DFT results

r2SCAN meta-GGA run on Y2CoGa8 [P4/mmm], neutral Ga vacancy (site 3 of 3), 33-atom cell finished: density of states N(E) averaged over approximately EF ± 0.4 eV = 0.343 states/eV per atom
r2SCAN+D3(BJ) run on rock-salt BaSe [Fm-3m], (001) surface, 13.3 Å film finished: E_surf = 0.43 J/m^2
DFT (PBE) run on ZrAl3-type Pd3Tl, neutral hydrogen at an interstitial site, 32-site supercell finished: density of states N(E) averaged over approximately EF ± 0.4 eV = 0.397 states/eV per atom
PW91 run on CuAl2-type NiZr2, neutral antisite zirconium on the nickel sublattice, 24-site supercell finished: density of states N(E) averaged over approximately EF ± 0.4 eV = 1.202 states/eV per atom
DFT (PBEsol) run on (11-20) ordered Ga0.5Al0.5P surface [#156], 3.8 Å thick layer finished: E_surf = 0.73 J/m^2
DFT (PBEsol) run on Cd2GeO6Si [#146] finished: V/N = 10.9 Å³ per atom
DFT (PBEsol) run on NaGeTaO5 [C2/c] finished: average distance from Na to its 7 nearest neighbors = 2.542 Å
DFT (PBE) run on B1 AgCl, selenium dopant on a chlorine site, site fraction 1/16 finished: lattice parameter a = 5.636 Å, mean dopant–neighbour distance over the 6 closest atoms = 2.649 Å, ΔV/V (per-atom volumes) = 1.633 %
r2SCAN+D3(BJ) run on Nb2PdS3Se3 [#8], 2D sheet, 2-layer-thick film finished: cleaving energy = 0.46 J/m^2
DFT-LDA run on (010) C3MoSi2 surface [#44], 14.5 Å thick layer finished: work function Φ = 5.49 eV
DFT-LDA run on Si2CGe [R3m], neutral Li interstitial, 32-atom cell finished: density of states N(E) averaged over approximately EF ± 0.4 eV = 0.238 states/eV per atom
HSE06@PBE run on (100) AlGaS3 surface [#12], 7.6 Å thick layer finished: ionization potential (IP) = 6.72 eV
r2SCAN+rVV10 run on Mn2SbPSe6 [R3], sheet, 1 layer (remark: doubtful) finished: work function Φ = 4.94 eV
PW91 run on Ag [Fm-3m] finished: density of states N(E) averaged over approximately EF ± 0.4 eV = 0.272 states/eV per atom
vdW-DF run on 3R-S2W, 2D sheet, 1-layer-thick film finished: calculated lowest direct bandgap = 1.720 eV; vs experiment: bulk S2W (3R, R3m): smallest direct gap = 2.06 eV (77 K, A exciton transition energy, exciton binding not added)
DFT (PBE) run on ZnTe [F-43m], (110) surface, 13.1 Å film finished: E_surf = 0.25 J/m^2; vs experiment: surface energy = 0.56 J/m² ((110) face, fracture energy, fracture experiments)
PBE0@PBE run on Mo3Se5Te, 2D sheet finished: calculated bandgap energy = 2.52 eV
DFT (PBE) run on B2LiRh [#187], phosphorus dopant on a boron site, site fraction 1/12 (remark: doubtful: it includes the strain energy of another functional's geometry) finished: energy of substitution = 1.01 eV
DFT (PBE) run on InGaAl2O6 [R3], W substituting for In, 1 in 4 finished: energy of substitution = 2.19 eV
r2SCAN meta-GGA run on AgCu [#129] finished: density of states N(E) averaged over approximately EF ± 0.4 eV = 0.270 states/eV per atom
vdW-DF-C09 run on ordered AlAs0.5P0.5 [#115] finished: maximum phonon frequency at Γ (simulation cell) = 418.3 1/cm, E_mix (ref. AlP and AlAs, both F-43m) = 6.763 meV/atom
vdW-DF run on (11-20) AlInO3 surface [#161], 5.2 Å thick layer finished: electron affinity χ = 4.80 eV
DFT (PBE) run on ordered Sc0.5In0.5N [#166], neutral nitrogen vacancy defect (next to 6 Sc), 32-site supercell finished: mean radial displacement of the defect's first coordination shell (positive outward) = 0.073 Å, maximum displacement of a host atom from its unrelaxed position = 0.073 Å
SevenNet-l3i5+D3(BJ) (machine-learned potential) run on HfO4Si [#141], zirconium dopant on a hafnium site, site fraction 1/6 finished: energy of substitution = 0.65 eV
r2SCAN meta-GGA run on (010) MoTaW surface [#38], 9.0 Å thick layer finished: E_surf = 3.10 J/m^2
DFT (PBEsol) run on Mn2O7Y2 [#227], neutral manganese vacancy defect, 44-site supercell, all Δμ = 0 relative to the elemental phases finished: defect formation enthalpy ΔHf = 9.81 eV
r2SCAN+D3(BJ)-ATM run on body-centered cubic Mo, neutral molybdenum self-interstitial, 32-site supercell, all Δμ = 0 relative to the elemental phases (remark: doubtful) finished: defect formation enthalpy ΔHf = 8.29 eV
DFT (PBE) run on (111) fluorite-type H2Ti surface, 5.1 Å thick layer finished: E_surf = 1.27 J/m^2
DFT (PBEsol) run on wurtzite CSn [#186], neutral carbon vacancy defect, Sn-rich environment, 36 atoms per supercell finished: defect formation enthalpy ΔHf = 2.22 eV
DFT (PBEsol) run on (001) O2Ru surface [#136], 7.7 Å thick layer finished: average nearest-neighbor distance ⟨dNN⟩ = 1.881 Å, height difference between the highest and lowest nuclei in the film = 6.016 Å, shortest interatomic distance = 1.827 Å
HSE06 hybrid DFT run on ordered Cd0.5Mg0.5Cl2, 2D sheet finished: calculated bandgap energy = 5.62 eV
DFT (PBEsol) run on RuIr [R-3m], (11-20) surface, 8.1 Å film finished: E_surf = 3.40 J/m^2